Calculated properties

P21/c monoclinic phase of HfO2 with Si dopants on 6.25% of cation sites and Ce co-dopants on 6.25%, unstressed, disorder represented by a single Hf28Si2Ce2O64 quasirandom cell | DFT-LDA (remark: not checked against measurements) | relative energy with respect to the ferroelectric Pca2_1 phase -38.0 meV per formula unit
t-phase Hf0.25Zr0.75O2 (space group P42/nmc) with 3.12 cation% Ti, unstressed, disorder represented by a single Zr24Hf7TiO64 quasirandom cell | r2SCAN+rVV10 (remark: this method missed its lab check) | relative energy with respect to the ferroelectric Pca2_1 phase 33.3 meV per formula unit
antipolar orthorhombic (Pbca) HfO2 co-doped with 9.38 cat.% La and 9.38 cat.% V, unstressed, disorder represented by a single Hf26La3V3O64 quasirandom cell | HSE06 on r2SCAN+rVV10 geometries (remark: not checked against measurements; the polar phase is strongly distorted) | relative energy with respect to the ferroelectric Pca2_1 phase 55.3 meV per formula unit
P21/c-phase ZrO2 with 6.25% of the cation sites taken by Nb and 3.12% of the anion sites taken by N, unstressed, disorder represented by a single Zr30Nb2O62N2 quasirandom cell | r2SCAN+rVV10 (remark: not checked against measurements) | relative energy with respect to the ferroelectric Pca2_1 phase -40.3 meV per formula unit
t-phase ZrO2 (P42/nmc) doped with 3.12% Y (cation-site basis) and 1.56% Cl (anion-site basis), unstressed, disorder represented by a single Zr31YO63Cl quasirandom cell | r2SCAN+rVV10 (remark: this method missed its lab check) | relative energy with respect to the ferroelectric Pca2_1 phase 37.1 meV per formula unit
antipolar orthorhombic (Pbca) Hf0.5Zr0.5O2 co-doped with 6.25 cat.% Ca and 12.5 cat.% Ta, unstressed, disorder represented by a single Hf13Zr13Ta4Ca2O64 quasirandom cell | r2SCAN+rVV10 (remark: not checked against measurements) | relative energy with respect to the ferroelectric Pca2_1 phase -15.0 meV per formula unit
Sc/W co-doped tetragonal Hf0.5Zr0.5O2 (P42/nmc) with 6.25% Sc and 3.12% W on the cation sites, unstressed, disorder represented by a single Zr15Hf14Sc2WO64 quasirandom cell | DFT-LDA (remark: the same calculation in r2SCAN+rVV10 missed its lab check) | relative energy with respect to the ferroelectric Pca2_1 phase 34.3 meV per formula unit
antipolar Pbca ZrO2 co-doped with 6.25% La on the cation sublattice and 3.12% Cl on the anion sublattice, unstressed, disorder represented by a single Zr30La2O62Cl2 quasirandom cell | DFT (PBEsol) (remark: not checked against measurements) | relative energy with respect to the ferroelectric Pca2_1 phase -12.7 meV per formula unit
Ba/Ta co-doped tetragonal HfO2 (P42/nmc) with 6.25% Ba and 12.5% Ta on the cation sites, unstressed, disorder represented by a single Hf26Ta4Ba2O64 quasirandom cell | r2SCAN+rVV10 (remark: this method missed its lab check; the tetragonal cell is distorted, and is tetragonal only on average) | relative energy with respect to the ferroelectric Pca2_1 phase 21.0 meV per formula unit
Ho-doped tetragonal (P42/nmc) ZrO2 with Ho on 12.5% of cation sites and compensating vacancies on 3.12% of O sites, unstressed, disorder represented by a single Zr28Ho4O62 quasirandom cell | r2SCAN meta-GGA (remark: the same calculation in r2SCAN+rVV10 missed its lab check; a more distorted form of the stress-free polar phase is lower) | relative energy with respect to the ferroelectric Pca2_1 phase -42.6 meV per formula unit
P21/c Hf0.5Zr0.5O2 with 6.25% of the cations replaced by Ag, charge-balanced by O vacancies at 4.69% site concentration, unstressed, disorder represented by a single Hf15Zr15Ag2O61 quasirandom cell | DFT (PBEsol) (remark: not checked against measurements) | relative energy with respect to the ferroelectric Pca2_1 phase -46.7 meV per formula unit
Hf0.25Zr0.75O2 + 6.25 at.% Ba (cation basis), orthorhombic Pbca, antipolar, with 3.12% of O sites empty to balance the dopant charge, unstressed, disorder represented by a single Zr23Hf7Ba2O62 quasirandom cell | r2SCAN+rVV10 (remark: not checked against measurements) | relative energy with respect to the ferroelectric Pca2_1 phase -23.8 meV per formula unit
P21/c-phase ZrO2 with 12.5% of the cation sites taken by Gd and 6.25% of the anion sites taken by F, unstressed, disorder represented by a single Zr28Gd4O60F4 quasirandom cell | DFT (PBEsol) (remark: not checked against measurements) | relative energy with respect to the ferroelectric Pca2_1 phase -40.3 meV per formula unit
Cr-doped tetragonal (P42/nmc) HfO2 with Cr on 12.5% of cation sites and compensating vacancies on 3.12% of O sites, unstressed, disorder represented by a single Hf28Cr4O62 quasirandom cell | DFT-LDA (remark: the same calculation in r2SCAN+rVV10 missed its lab check; the tetragonal cell is distorted, and is tetragonal only on average) | relative energy with respect to the ferroelectric Pca2_1 phase -3.4 meV per formula unit
antipolar orthorhombic (Pbca) ZrO2 with Ba on 3.12% of the cation sites and Ta on 6.25% of the cation sites, stress-free, one quasi-random Zr29Ta2BaO64 cell | r2SCAN meta-GGA (remark: not checked against measurements) | relative energy with respect to the ferroelectric Pca2_1 phase -10.7 meV per formula unit
antipolar Pbca HfO2 co-doped with 6.25% Y on the cation sublattice and 3.12% H on the anion sublattice, unstressed, disorder represented by a single Hf30Y2O62H2 quasirandom cell | r2SCAN meta-GGA (remark: not checked against measurements) | relative energy with respect to the ferroelectric Pca2_1 phase -12.0 meV per formula unit